YCrPt6 (P4/mmm) by PBEsol => atomic volume 15.6 A^3/atom
TiPt₉Cu₂ (#123) by PBEsol => atomic volume 14.4 A^3/atom
ordered K₀.₄Na₀.₆Br (#12) by PBEsol => atomic volume 30.2 A^3/atom
MnAu₃ (#139) by PBEsol (remark: not the ground state) => atomic volume 16.4 A^3/atom
SrCu₂O₃ (#65), +1.5% uniaxial strain along [001] by PBEsol => atomic volume 13.2 A^3/atom
AuSnSb (#215) by optPBE-vdW => atomic volume 27.1 A^3/atom
Mn2TiS4 (Cm), -1.6% biaxial strain in the (001) plane by PET-OMat-S (machine-learned potential) => atomic volume 15.3 A^3/atom
HfTi₂Zn₂Al₂ (#12), +0.75% biaxial strain in the (001) plane by PET-MAD-S 1.6 (machine-learned potential) => atomic volume 16.4 A^3/atom
La2Y3PdPt (P-1) by PET-OMat-S (machine-learned potential) => atomic volume 28.5 A^3/atom
SnS₂ (#166), at 4 GPa by LDA => atomic volume 20.1 A^3/atom
Cu₃AsS₂Se₂ (#42), +2.4% biaxial strain in the (100) plane by CHGNet 0.3.0 (machine-learned potential) => atomic volume 20.3 A^3/atom
Zr₃AlN (#63), -1.5% uniaxial strain along [001] by HSEsol => atomic volume 16.9 A^3/atom
CaPt₂ZnGe (#129) by PBEsol => atomic volume 18.1 A^3/atom
ZrTe₂ (#166) by rev-vdW-DF2 => atomic volume 31.0 A^3/atom
Sr₂SnO₄ (#64) by rigid-ion Morse (force field) (remark: doubtful) => atomic volume 15.0 A^3/atom
Ba2Ag4InSi3 (P-4m2) by HSE06 => atomic volume 23.2 A^3/atom
MnAu2Ag6 (P-1), -2% uniaxial strain along [100] by SevenNet-l3i5 (machine-learned potential) => atomic volume 17.7 A^3/atom
TiNi₄Cu (#216), at 10 GPa by PBEsol => atomic volume 11.0 A^3/atom
In₂Ga₂NSb₃ (#156) by PBEsol => atomic volume 27.0 A^3/atom
CuAgSn6 (R-3) by HSE06 => atomic volume 24.6 A^3/atom
Li8Hg (I4/mmm) by AM05 => atomic volume 18.2 A^3/atom
LuPd₂Sb (#225) by r2SCAN => atomic volume 18.7 A^3/atom
GaAlSe₃ (#36), +1% uniaxial strain along [001] by BEEF-vdW (remark: doubtful: it relaxed to a cell whose proportions differ from the given one's by over 8%) => atomic volume 26.7 A^3/atom
YPd (#63) by optB88-vdW => atomic volume 22.3 A^3/atom